Simulation summary

| formula | space group | case | theory | remark | result |
|---|---|---|---|---|---|
| substitutional Y on the Zr site with a paired O vacancy at the 180° domain boundary on the (100) plane in polar Pca2₁ ZrO2 | - | with the tetragonal pattern reversed and the polar layers in register, charge +1, defect at (0, 0, 0) and (0.25, -0.25, -0.25) of the non-polar parent's cell, 3-fold O site, one defect per 51 Å² of wall, wall moving with oxygen crossing the cation plane | HSE06 on r2SCAN+rVV10 geometries | not checked against measurements | ΔE‡ for motion of the undefected domain wall, same area of wall 0.079 eV |
| wurtzite AlN co-doped with Mg (16.7% of cation sites) and Zr (16.7% of cation sites) | - | (0001)-oriented film at 0% biaxial strain, single Al32Mg8Zr8N48 special quasirandom structure | DFT-PBEsol | the same calculation in r2SCAN+rVV10 missed its lab check | thickness-mode electromechanical coupling coefficient kt² 19.7 % |
| Y3Pd4 | R-3 | r2SCAN structure | DFT-r2SCAN | - | Sharvin conductance per unit area through the (0001) plane 0.319 ×10¹⁵ S/m²; Sharvin conductance per unit area through the (10-10) plane 0.285 ×10¹⁵ S/m²; Sharvin conductance per unit area through the (11-20) plane 0.286 ×10¹⁵ S/m²; Sharvin conductance per unit area through the (10-11) plane 0.309 ×10¹⁵ S/m² |
| bare, unpassivated (001) surface of the C54 polymorph of TiSi2 | - | C atom (bonded to H and 2 C; 3.3 Å above the adsorbate-free surface's top heavy atom) of intact adsorbed pyridine, θ = 0.64 nm⁻² | r2SCAN ΔSCF on r2SCAN+rVV10 geometries | not checked against measurements; the thin slab distorts; the surface is metastable, as it has a lower form | core-level C 1s binding-energy shift (relative to C bonded to H and 2 C in gaseous pyridine, 1.39 and 1.39 Å from its heavy neighbours, after adding the adsorbate-free surface's work function) -2.59 eV; initial-state part of the C 1s shift (relative to C bonded to H and 2 C in gaseous pyridine, 1.39 and 1.39 Å from its heavy neighbours, after adding the adsorbate-free surface's work function) 0.13 eV; final-state (screening) part of the C 1s shift (relative to C bonded to H and 2 C in gaseous pyridine, 1.39 and 1.39 Å from its heavy neighbours, after adding the adsorbate-free surface's work function) -2.72 eV |
| dissociative electron attachment to gas-phase VS2 yielding VS⁻ + S | - | - | r2SCAN-D4//ωB97X-D3(BJ) | not checked against measurements; a ground state's spin is unsure | Eth (thermochemical, 0 K) 3.18 eV |
| NH2NH adsorbed on (110)-oriented molybdenum after prior adsorption of 2.3 C₅H₅ groups per nm² | - | 1.75 nm² of surface per periodic cell | rev-vdW-DF2 | - | q_Bader(ads) -0.55 e; work function change upon adsorption, ΔΦ -0.15 eV; highest adsorbate normal-mode frequency (harmonic approximation) 3311 cm⁻¹ |
| tetragonal HfO2 (P42/nmc) | - | on a (101) polar-phase template at -2% epitaxial strain, each phase in its own minimum-energy orientation | r2SCAN+rVV10 | not checked against measurements | ε∞ (mean) 4.76 |
| reactant complex of the gas-phase abstraction Ru(CH2CHCHCH2)(PhEt) + CH3 → Ru(cyclo[C(CHCH3)CHCHCHCHCH])(CH2CHCHCH2) + CH4 | - | doublet; PhEt: ethylbenzene | PW6B95-D3(BJ)//ωB97X-D3(BJ) | not checked against measurements | ΔH(298 K) relative to separated reactants -8.4 kJ/mol |
| reduced-density amorphous InGaZnO4 (ρ = 4.75 g cm⁻³) | - | In atom (bonded to 5 O at 2.07 to 2.17 Å), melt-quench model no. 5, without defects | r2SCAN with semicore states | such values missed their lab check, which had only other elements; a learned potential made the glass | quadrupole coupling constant C_Q of ¹¹⁵In 124 MHz |
| Rh(111) (clean surface) | - | Si atom (bonded to O and 3 C) of intact adsorbed SiMe3(OMe), θ = 1.01 nm⁻² | RPBE ΔSCF on r2SCAN+rVV10 geometries | not checked against measurements; the hole is probably overscreened in this small cell | core-level Si 2p3/2 binding-energy shift (relative to Si bonded to O and 3 C in gaseous SiMe3(OMe), after adding the adsorbate-free surface's work function) -0.21 eV |
| polar orthorhombic (Pca21) ZrO2 with Ga on 12.5% of the cation sites and compensating vacancies on 3.12% of the O sites | - | (111) film, +2% biaxial strain, Zr28Ga4O62 SQS cell, single domain, axis 1 = long axis, axis 3 ∥ P (fluorite reference) | r2SCAN+rVV10 | not checked against measurements; the polar phase is strongly distorted | stiffness matrix element C44 58 GPa; stiffness matrix element C55 37 GPa; stiffness matrix element C66 54 GPa |
| gas-phase abstraction Pt(MeCp)(CH3)3 + CH3 → Pt(MeCp)(CH2)(CH3)2 + CH4 | - | - | ωB97X-D3(BJ) | - | ΔS‡ (298 K, 1 bar, doublet path, vs. separated reactants) -148.6 J/(mol K); ΔZPE‡ (doublet, relative to separated reactants) -1.9 kJ/mol |
| In/Ta co-substituted Pca2₁ HfO2 (In on 3.12% of cation sites, Ta on 3.12% of cation sites) | - | stress-free, Hf30InTaO64 SQS supercell, one configuration | DFT-r2SCAN | not checked against measurements | Hill bulk modulus, BH 217 GPa; isotropic aggregate shear modulus, (GV + GR)/2 116 GPa |
| single Ag adatom on uncoated MgO(100) | - | not reacted with the substrate | r2SCAN+rVV10 | this method missed its lab check | binding energy relative to the free atom (positive = bound) 0.75 eV |
| gaseous GaF2(NH2) | - | name: amidodifluorogallium | binary-encounter-Bethe (BEB) theory on Hartree-Fock orbitals with an ωB97M-V threshold | not checked against measurements | electron-impact ionization rate constant (Maxwellian EEDF, Te = 2 eV) 6.1e-17 m³/s; electron-impact ionization rate constant (Maxwellian EEDF, Te = 3 eV) 6e-16 m³/s; electron-impact ionization rate constant (Maxwellian EEDF, Te = 5 eV) 4.9e-15 m³/s; electron-impact ionization rate constant (Maxwellian EEDF, Te = 10 eV) 3.2e-14 m³/s |
| Si | - | vacancy–Sb complex (V_{Si}–Sb_{Si}), charge 0, spin 1/2, about Cs symmetry, nucleus: Si with 3 Si at 2.36 to 2.50 Å, 3.67 Å from the atom with the most spin, mean of 2 alike | DD-PBE0 on HSE06 geometries | the ground state is unsure; the isotropic part lacks core polarization | Fermi-contact hyperfine coupling a for silicon-29 -14.2 MHz; A_dip(²⁹Si) (A∥ = A_iso + 2A_dip) -1.24 MHz |
| perovskite CaTiO3:Y,Al (4 Y_Ca + 4 Al_Ti per 8 f.u.) | - | one SQS supercell relaxed to zero stress, P1 symmetry, pseudocubic a ≤ b ≤ c | r2SCAN+rVV10 | not checked against measurements; the perovskite cell's tilts and polarity may come from its cation order; includes local shifts around the defects | mean polar displacement Δ_Ti along a 0.012 Å; mean polar displacement Δ_Ti along b 0.019 Å; mean Ti polar displacement along the c axis 0.010 Å |
| Y,Ti-codoped polar orthorhombic (Pca2_1) ZrO2 with Y on 12.5% and Ti on 6.25% of the cation sites and compensating vacancies on 3.12% of the O sites | - | stress-free, Zr26Y4Ti2O62 SQS supercell, one configuration | r2SCAN+rVV10 | not checked against measurements; the polar phase is strongly distorted | a 5.228 Å; lattice constant b 5.106 Å; cell parameter c 5.112 Å |
| Ru | P6_3/mmc, hexagonal | Br in an interstitial position (Br_{i}), energetically preferred site, Br with 4 neighboring Ru | DFT-r2SCAN | - | net Bader charge of bromine -0.15 e; V_Bader(Br) 12.7 Å3 |
| single Zn atom adsorbed on the bare (-111) surface of monoclinic ZrO2 | - | - | transition-state theory on HSE06//r2SCAN+rVV10 with r2SCAN+rVV10's prefactor | the same calculation in r2SCAN+rVV10 missed its lab check on barriers; the prefactor is assumed, and may be tenfold off; only a scale, as the barrier is under 3 kT | site-to-site jump frequency per path along the second-easiest direction at 25 °C 1.9e+12 s⁻¹; site-to-site jump frequency per path along the second-easiest direction at 100 °C 3e+12 s⁻¹; site-to-site jump frequency per path along the second-easiest direction at 250 °C 5.1e+12 s⁻¹; site-to-site jump frequency per path along the second-easiest direction at 400 °C 6.8e+12 s⁻¹ |
| aqueous [Cr(C2H3N3)(OH)(H2O)4]²⁺ | - | octahedral, quartet, ligand bound by 1 ring N, protonated at ring N; ligand, in any protonation state: 1,2,4-triazole | B3LYP-D4/C-PCM with no outer waters | - | r(O–H) for the most positive H 0.973 Å; zero-point energy 462.4 kJ/mol; CN of Cr 6 |
| gas-phase reaction Al(CH3CH(CH2)CH3)2Cp → Al(CH3CH(CH2)CH3)Cp + CH3CH(CH2)CH3 | - | - | ωB97M-V//PBE0-D3(BJ) | not checked against measurements | ΔrH(298 K) 319.3 kJ/mol |
| bare Cu(111) slab | - | tetrakis(dimethylamido)hafnium adsorbed on a full inhibitor layer of benzenethiol (bound by PhSH → C6H5S* + ½ H2; 5.4 per nm²), cell footprint 1.48 nm² | r2SCAN+rVV10 | - | d_min(N_molecule–H_inhibitor) 2.51 Å; z(Hf, precursor) − z(top heavy atom, undisturbed layer) 4.1 Å; Q_Bader(adsorbate) 0.02 e |
| InP (indium phosphide) | - | P-site Ga (Ga_{P}), spin magnetic moments of 0 and 1 μB in charge states +4 and +3, respectively, metastable in charge state +3 | HISS + one-dimensional multiphonon theory with HSE06 coupling | it has rearranged away from the named sites; one charge is never the lowest (negative U); such values missed their lab check badly, and real capture can be far faster | direct nonradiative multiphonon hole capture cross section at room temperature, initial charge state +3 1.9e-18 cm² |
| amorphous Al2O3 with 7.2 OH per nm² | - | reaction O-H* + BCl3 → O-BCl2* + HCl, 1.11 nm² cell | r2SCAN+rVV10 | this method missed its lab check on barriers; a lower path may exist; one patch of a glass that a learned potential made; other bonds change too; the saddle may be that of another motion; the slab has a lower form | saddle-point energy relative to the isolated reactants -1.22 eV |
| N_O in amorphous In-Ga-Zn-O (In:Ga:Zn = 1:2:1) | - | at an O site with original bond lengths of 1.82 and 1.90 Å (Ga–O) and 2.20 Å (In–O) | DFT-HSE06 | a learned potential made the glass; not checked against measurements, and a related check on crystals missed; a single hole may be bound too weakly; one site in one model | effective U of the defect -0.10 eV |
| beta-Si3N4 | P6_3/m, hexagonal | H–Mg complex (H_{i}–Mg_{Si}), charge 0, Cs symmetry, local vibrational mode: the 2nd highest of 3 found about its light atoms, a bend or wag of H across its bond to N | RPBE at r2SCAN's lattice | may lie within the host's longitudinal optical band | harm. freq. 1125 cm⁻¹ |
| Ti at the coincidence interface of Ru(0001) with N-terminated wurtzite AlN(000-1) | - | one solute atom per 0.76 nm², matched at 4:3 surface cells, rotated by 30°, AlN strained by 0.5% and 0.5% | DFT-r2SCAN | not checked against measurements; an idealized interface, with no sites tried inside the AlN | ΔE_seg for the most stable segregation site, bulk Ru substitutional reference (negative = attractive) -1.77 eV |
| gaseous AlMe2(CH2tBu) | - | name: dimethyl(neopentyl)aluminium | ωB97M-V//ωB97X-D3(BJ) | - | C 2p character of the orbital vacated on vertical ionization 78 %; Al 3p character of the orbital vacated on vertical ionization 8 %; H 1s character of the orbital vacated on vertical ionization 7 %; C 2s character of the orbital vacated on vertical ionization 4 %; RMS radius of the vertically ionized orbital 2.1 Å |
| reaction Ti(N(CH3)2)2Cl2* → Ti(CH3NCH2)(N(CH3)2)Cl2* + H* on N/Ti-terminated TiN(100) | - | - | optB88-vdW//rev-vdW-DF2 | this method puts whole depositions too far uphill | energy of reaction with all species adsorbed separately 1.06 eV |
| wurtzite CoO(0001) with 5.7 bridging OH per nm² (a model of cobalt's native oxide) | - | bis(ethylcyclopentadienyl)ruthenium adsorbed on a full inhibitor layer of acetylacetone (enol) (bound by Hacac + OH* → C5H7O2* + H2O; 2.8 per nm²), less one molecule per cell,, 1.40 nm² cell | rev-vdW-DF2//r2SCAN+rVV10 | not checked against measurements; this method nearly closes the oxide's gap | molecular ΔE_ads (negative for binding) -0.70 eV |
| Si2CN4 | Aea2, orthorhombic | H in an interstitial position (H_{i}) | DD-RSH-CAM | a lower state may be missing; this method missed its lab check | (+/-) CTL above the VBM 3.81 eV; (+/-) CTL below the CBM 3.66 eV |